Formula	Symmetry	Case	Method	Remark	Result
an isolated pair of neutral O and Mg atoms	-	lowest electronic state found, classical scattering by the repulsive part of the potential, by centre-of-mass energy	scalar-relativistic LDA	not checked against measurements	momentum-transfer cross section (at 100 eV) 1.82 Å²; momentum-transfer cross section (at 300 eV) 0.917 Å²; momentum-transfer cross section (at 1000 eV) 0.399 Å²; momentum-transfer cross section (at 3000 eV) 0.152 Å²
alpha-alumina	R$\bar{3}$c	Be-for-Al substitution, charge -1, Be relaxed off the site	DFT-HSE06	-	on-site force constant of Be (softest direction) 4.9 eV/Å²; on-site force constant of Be (intermediate direction) 17.1 eV/Å²; on-site force constant of Be (stiffest direction) 17.1 eV/Å²
orthorhombic titanium disilicide	Fddd	free-standing 1.49 nm thick (001) film, with a the shortest axis and c the longest, 7 atomic layers	DFT-r2SCAN	-	relaxed interlayer spacing (layers 1 and 2 from the top) 2.122 Å; relaxed interlayer spacing (layers 2 and 3 from the top) 2.142 Å; relaxed interlayer spacing (layers 3 and 4 from the top) 2.120 Å
gas-phase reaction e + ZrH$_2$Cl$_2$ → ZrHCl$_2$ + H⁺ + 2e	-	-	r2SCAN-D4//ωB97X-D3(BJ)	not checked against measurements	thermochemical threshold energy at 0 K 16.53 eV
fluorite-type cobalt disilicide	Fm$\bar{3}$m	vacancy-Ag pair (V$_\text{Co}$–Ag$_\text{Co}$), in the lowest form on its migration path	RPBE	not checked against measurements	lowest principal value of the elastic dipole (positive if it expands the crystal) 4.9 eV; middle principal value of the elastic dipole (positive if it expands the crystal) 8.2 eV; highest principal value of the elastic dipole (positive if it expands the crystal) 9.2 eV
Ru(cyclo[CH2CHCHCHCHCH])(PhEt) adsorbed on Ru(0001)	-	PhEt: ethylbenzene	rev-vdW-DF2	this method missed its lab check	formation energy (against Ru(s), CH4(g) and H2(g)) 11.32 eV
the gas-phase dissociative ionization e⁻ + Al(iBu)Cl2 → Al(iBu)Cl + Cl⁺ + 2 e⁻	-	-	B2GP-PLYP-D3(BJ)//ωB97X-D3(BJ)	not checked against measurements	thermochemical threshold energy at 0 K 17.92 eV
SiH(CH$_3$)$_3$ + SiH$_4$ → CH$_3$SiH(CH$_3$)SiH$_3$ + CH$_4$ silylation transition state in the gas phase	-	singlet path	ωB97X-D3(BJ)	-	magnitude of the imaginary frequency 1231 cm-1; Si-H distance (additional bond between the two reactants) 1.68 Å; Si-H Mayer bond order (additional bond between the two reactants) 0.30; total Hirshfeld charge on the first reactant's atoms 0.18 e
DB_N (back bonds to two Ga and one Al) near the interface of Al$_2$O$_3$ with (0001)-oriented Al$_{0.25}$Ga$_{0.75}$N	-	1.1 Å into the Al0.25Ga0.75N from interface 2, the N face, (000-1), of Al0.25Ga0.75N against Al2O3, total charge 0, reaction: N• + H2 → N-H + H	r2SCAN+rVV10	one path at one site in one model; not checked against measurements	energy of the final state relative to the neutral dangling bond alone and H2 in the gas 0.13 eV; reaction energy from separated reactants to separated products -0.14 eV
low-density non-crystalline InGaZnO$_4$ (mass density 5.53 g/cm³)	-	In atom (bonded to 6 O; 3.00 Å from the defect) at interstitial H (charge +1; as a hydroxyl; nearest metals Ga at 2.3 Å, Ga at 2.3 Å, Zn at 2.5 Å, In at 2.9 Å and In at 3.0 Å)	DFT-r2SCAN	such values missed their lab check, which had only other elements; a learned potential made the glass; includes a lasting rearrangement of the glass; the sign means little, as η is near 1	quadrupole coupling C_Q of ¹¹⁵In 104 MHz; field-gradient asymmetry η 0.90
decomposition of chemisorbed or physisorbed SiCl$_2$ to surface-bound SiCl and Cl on Si/Ti-terminated Ti$_5$Si$_3$(0001)	-	-	optB88-vdW//rev-vdW-DF2	not checked against measurements; the program warned about an electronic state	reaction energy (each species adsorbed separately) -0.82 eV
gas-phase silylation reaction TaBr$_5$ + SiH$_4$ → Ta(SiH$_3$)Br$_4$ + HBr	-	-	ωB97M-V//ωB97X-D3(BJ)	not checked against measurements	activation enthalpy at 298 K (from separated reactants, singlet path) 132.5 kJ/mol
B2 nickel monoaluminide	Pm$\bar{3}$m	Mn-for-Ni substitution	DFT-PBEsol	not checked against measurements	isotropic principal value of the elastic dipole (positive if it expands the crystal) 0.6 eV
pair of neutral Ca and W atoms in vacuum	-	lowest electronic state found, spin-unrestricted	scalar-relativistic CCSD(T)	unlike r2SCAN's	net number of unpaired spins (1.4 Å apart) 2; net number of unpaired spins (1.5 Å apart) 2; net number of unpaired spins (1.6 Å apart) 2; net number of unpaired spins (1.8 Å apart) 2; net number of unpaired spins (2.2 Å apart) 6
F-terminated m-ZrO$_2$($\bar{1}$11) (18.0 F nm⁻²)	-	reaction Zr* + F* + HI(g) → ZrI* + HF(g) at a top Zr atom (originally bonded to already come out onto the surface, 6.4 Å from its site, and has 6 F), in a rebuilt form of the surface, 1.33 nm² cell	rev-vdW-DF2//r2SCAN+rVV10	not checked against measurements; the surface has many rebuilt forms, and lower ones may exist; the surface is metastable, as it has a lower form	reaction energy of the ligand's uptake 0.40 eV
the reaction Mo((CH3)3CN)2Cl2(g) + 3/5 N2O(g) → Mo(s) + 8/5 CH3C(CH3)NH(g) + 8/5 CH3CN(g) + 3/10 O2(g) + 2 HCl(g)	-	-	r2SCAN+rVV10//rev-vdW-DF2	this method missed its lab check, putting depositions too far uphill	electronic reaction energy 4.11 eV; reaction free energy with each gas at 1 bar (200 °C) 0.74 eV; reaction free energy with each gas at 1 bar (300 °C) 0.12 eV; reaction free energy with each gas at 1 bar (400 °C) -0.49 eV